{"compound": "LiZn2ScS4", "space_group": "P3m1, no. 156", "method": "HSE06 hybrid DFT", "calculated band gap [eV]": 2.65}
{"compound": "CaFeScO4", "space_group": "P4/nmm, no. 129", "method": "r²SCAN+U", "calculated band gap [eV]": 2.30}
{"compound": "LaCo2As3", "space_group": "P-1, no. 2", "method": "r²SCAN+rVV10", "calculated band gap [eV]": 0.00}
{"compound": "In2CrO3", "space_group": "P1, no. 1", "method": "r²SCAN+U", "calculated band gap [eV]": 0.00}
{"compound": "LaF3", "space_group": "Pnma", "method": "DD-RSH-CAM with spin-orbit coupling", "calculated band gap [eV]": 13.05, "experimental value": "LaF3 (P-3c1): band gap 10.0 eV (approximate value)"}
{"compound": "La2NbAg", "space_group": "R-3m, no. 166", "method": "r2SCAN meta-GGA", "calculated band gap [eV]": 0.00}
{"compound": "MnInAl2", "space_group": "P4/nmm, no. 129", "method": "r2SCAN meta-GGA", "calculated band gap [eV]": 0.00}
{"compound": "MgBe12C5N2", "space_group": "R-3m", "method": "r2SCAN meta-GGA", "calculated band gap [eV]": 1.89}
{"compound": "AlSi5B23", "space_group": "P1, no. 1", "method": "HSE06 hybrid DFT", "calculated band gap [eV]": 1.81}
{"compound": "PtMoO5", "space_group": "P-1, no. 2", "method": "r²SCAN+rVV10", "calculated band gap [eV]": 0.96}
{"compound": "AlNbIrTe5", "space_group": "P1", "method": "r²SCAN+rVV10", "calculated band gap [eV]": 0.00}
{"compound": "KTlBr4", "space_group": "Pnma, no. 62", "method": "DD-r²SCANH with spin-orbit coupling", "calculated band gap [eV]": 3.95}